Calculated properties

Within one-shot HSE06 on r²SCAN+rVV10 orbitals and geometries, a substrate-free ZrO$_{2}$ film 8 cation layers thick, cut parallel to the ($\bar{1}$01) plane of the monoclinic P21/c crystal (adsorbate density 1 NH$_{3}$/35 Å² on each face) (remark: not checked against measurements) is found to have a surface energy γ (mean of both faces, relative to the crystal and free NH3 at 0 K) of 0.91 J m⁻², a relative energy ΔE taking the bulk m-phase (P21/c) and isolated NH$_{3}$ at 0 K as zero of 250.2 meV per cation and a binding energy per adsorbed NH$_{3}$ relative to the pristine film (negative for favorable binding) of -1.018 eV.
a free-standing (100) slab of polar orthorhombic (Pca21) HfO$_{2}$ with 6 cation layers (polar axis: c, biaxial strain: -1.5%, adsorbates: none) was studied in PBEsol on r²SCAN+rVV10 geometries (remark: not checked against measurements), where its surface energy γ (mean of both faces, relative to the equally strained crystal) equals 1.65 J m⁻², its total energy minus that of the strain-free bulk P21/c structure equals 501.6 meV per cation, its relative energy of the identically strained bulk counterpart (unstrained monoclinic P21/c bulk taken as zero) equals 80.7 meV per cation and its absolute electrostatic potential energy difference between the vacuum regions on either side of the slab equals 0.00 eV.
Within LDA on r²SCAN+rVV10 geometries, a substrate-free Hf$_{0.5}$Zr$_{0.5}$O$_{2}$ film 5 cation layers thick, cut parallel to the (100) plane of the monoclinic P21/c crystal (Hf and Zr ordered on alternating planes, unpassivated) (remark: not checked against measurements) is found to have a surface energy γ (mean of both faces) of 2.17 J m⁻², a relative energy ΔE referenced to monoclinic P21/c bulk of 745.2 meV per cation and an absolute electrostatic potential energy difference between the vacuum regions on either side of the slab of 0.20 eV.